Computed values

KYPt4 (R-3m, No. 166)
functional: DFT-r2SCAN
theoretical band gap: 0.00 eV